formula, symmetry, case, theory, remark, result
beta-Si3N4, P63/m, "H on N's site, 2c (on the threefold axis) N site, charge -2, H relaxed off the site, like an interstitial beside a vacancy, no free-carrier scattering, 1e20 defects/cm³, averaged over directions", r²SCAN + T-matrix and Boltzmann transport, this method missed its lab check on dopants that give free carriers; the defect's scattering is probably a little low; this method makes the pure crystal's conductivity far too high, "lattice thermal conductivity (T = 300 K, boundary mean free path Λ_b = 20 nm) 17.2 W/(m·K); lattice thermal conductivity (T = 300 K, boundary mean free path Λ_b = 100 nm) 33.8 W/(m·K); lattice thermal conductivity (T = 300 K, boundary mean free path Λ_b = 1000 nm) 62.2 W/(m·K)"
zincblende GeSi, F-43m, "Rh incorporated on the Si sublattice, ordered host, defect in charge state 0, spin 2S = 1", PBEsol (partly with r²SCAN force constants) + T-matrix and Boltzmann transport, "the same calculation in r2SCAN missed its lab check; leaves out scattering by the defect's spin or reorientation; rough, as it's largely extrapolated to long waves; rough, as its electronic state depends on the k-points; the real, disordered material conducts heat much less well", phonon thermal conductivity at 300 K and a defect density of 1 × 10²¹ cm⁻³ 8.64 W/(m·K)
α-gallium oxide, R-3c, "Zn incorporated on the Ga sublattice, q = +1, S = 2/2, n_def = 1×10²⁰ cm⁻³, without phonon–carrier scattering, orientational average", PBEsol (partly with r²SCAN force constants) + T-matrix and Boltzmann transport, the same calculation in r2SCAN missed its lab check on dopants that give free carriers; the defect's scattering is probably a little low; leaves out scattering by the defect's spin or reorientation; the change in the bonds probably reaches beyond the atoms calculated; sensitive to a small gap between the defect's levels, lattice thermal conductivity at 300 K with defect scattering from force-constant changes only 14.1 W/(m·K)
3C-silicon carbide, -, "Li incorporated on the C sublattice, 1 × 10²⁰ defects per cm³ in the +1 charge state, 2 unpaired spins each, lithium displaced to an interstitial-like position next to its vacated site, excluding scattering by free carriers", PBEsol (partly with r²SCAN force constants) + T-matrix and Boltzmann transport, "the same calculation in r2SCAN missed its lab check on dopants that give free carriers; leaves out scattering by the defect's spin or reorientation; may not be converged in the phonon mesh; from a small supercell, whose images affect the defect strongly; rough, as an atom is too loosely held to be harmonic; sensitive to a small gap between the defect's levels", κ_lat at 300 K with the defects modeled as pure mass disorder 475 W/(m·K)
indium phosphide (InP), -, "Sr incorporated on the In sublattice, charge state -1, free-carrier scattering neglected, defect concentration 1 × 10²⁰ cm⁻³", PBEsol (partly with r²SCAN force constants) + T-matrix and Boltzmann transport, the same calculation in r2SCAN missed its lab check on dopants that give free carriers; the defect's scattering is probably a little low, lattice thermal conductivity at 300 K with defect scattering from force-constant changes only 16.9 W/(m·K)
wurtzite InN, P63mc, "Hf on In's site, charge +1, no free-carrier scattering, averaged over directions", PBEsol (partly with r²SCAN force constants) + T-matrix and Boltzmann transport, the same calculation in r2SCAN missed its lab check on dopants that give free carriers; the defect's scattering is probably a little low; the host's gap nearly or wholly closes in this functional, κ_L at 300 K with 1 × 10¹⁷ defects/cm³ 112 W/(m·K); phononic thermal conductivity at 300 K with 1 × 10¹⁸ defects per cubic centimeter 112 W/(m·K); lattice thermal conductivity (LTC) with 1 × 10^19 defects/cm^3 at T = 300 K 109 W/(m·K); phonon thermal conductivity at 300 K and a defect density of 1 × 10²⁰ cm⁻³ 88.7 W/(m·K); phonon thermal conductivity at 300 K and a defect density of 1 × 10²¹ cm⁻³ 40.6 W/(m·K)
indium gallium zinc oxide (ZnInGaO4), R3m, "Fe incorporated on the Ga sublattice, ordered configuration, +1 charge state, 4 unpaired spins, carrier scattering excluded, defect density 1e20 cm⁻³", PBEsol (partly with r²SCAN force constants) + T-matrix and Boltzmann transport, "the same calculation in r2SCAN missed its lab check on dopants that give free carriers; the defect's scattering is probably a little low; leaves out scattering by the defect's spin or reorientation; the change in the bonds probably reaches beyond the atoms calculated; the real, disordered material conducts heat much less well", lattice thermal conductivity along the c axis at 300 K 16.4 W/(m·K)
wurtzite beryllium oxide, -, "B incorporated on the O sublattice, charge state -3, free-carrier scattering neglected, directionally averaged", HSE06 (partly with r²SCAN force constants) + T-matrix and Boltzmann transport, the same calculation in r2SCAN missed its lab check on dopants that give free carriers; the defect's scattering is probably a little low, κ_L at 300 K with 1 × 10¹⁷ defects/cm³ 381 W/(m·K); phononic thermal conductivity at 300 K with 1 × 10¹⁸ defects per cubic centimeter 373 W/(m·K); lattice thermal conductivity (LTC) with 1 × 10^19 defects/cm^3 at T = 300 K 308 W/(m·K); phonon thermal conductivity at 300 K and a defect density of 1 × 10²⁰ cm⁻³ 146 W/(m·K); phonon thermal conductivity at 300 K and a defect density of 1 × 10²¹ cm⁻³ 50.8 W/(m·K)
MgO, Fm-3m, "Bi on Mg's site, charge +3, no free-carrier scattering, 1e20 defects/cm³", HSE06 (partly with r²SCAN force constants) + T-matrix and Boltzmann transport, the same calculation in r2SCAN missed its lab check on dopants that give free carriers, κ_lat at 300 K with the defects modeled as pure mass disorder 41.7 W/(m·K)
alpha-alumina, -, "vanadium incorporated on the Al sublattice, neutral charge state, spin moment 2 μ_B, orientationally averaged", HSE06 (partly with r²SCAN force constants) + T-matrix and Boltzmann transport, the same calculation in r2SCAN missed its lab check; leaves out scattering by the defect's spin or reorientation, κ_L at 300 K with 1 × 10¹⁷ defects/cm³ 37.3 W/(m·K); phononic thermal conductivity at 300 K with 1 × 10¹⁸ defects per cubic centimeter 37.3 W/(m·K); lattice thermal conductivity (LTC) with 1 × 10^19 defects/cm^3 at T = 300 K 37.0 W/(m·K); phonon thermal conductivity at 300 K and a defect density of 1 × 10²⁰ cm⁻³ 34.6 W/(m·K); phonon thermal conductivity at 300 K and a defect density of 1 × 10²¹ cm⁻³ 24.9 W/(m·K)
cubic boron nitride, -, "H incorporated on the N sublattice, 1 x 10^20 uncharged defects per cm³, hydrogen relaxed away from the ideal site", PBEsol (partly with r²SCAN force constants) + T-matrix and Boltzmann transport, "the same calculation in r2SCAN missed its lab check; from a small supercell, whose images affect the defect strongly; rough, as a distortion around the defect is nearly unstable", κ_lat at 300 K with the defects modeled as pure mass disorder 754 W/(m·K); lattice thermal conductivity at 300 K with defect scattering from force-constant changes only 293 W/(m·K)
zinc-blende GaP, F-43m, "interstitial As, charge -1, no free-carrier scattering, 1e20 defects/cm³", PBEsol (partly with r²SCAN force constants) + T-matrix and Boltzmann transport, "the same calculation in r2SCAN missed its lab check on dopants that give free carriers; the defect's scattering is probably a little low; from a small supercell, whose images affect the defect strongly", "lattice thermal conductivity (T = 300 K, boundary mean free path Λ_b = 20 nm) 5.27 W/(m·K); lattice thermal conductivity (T = 300 K, boundary mean free path Λ_b = 100 nm) 9.05 W/(m·K); lattice thermal conductivity (T = 300 K, boundary mean free path Λ_b = 1000 nm) 12.8 W/(m·K)"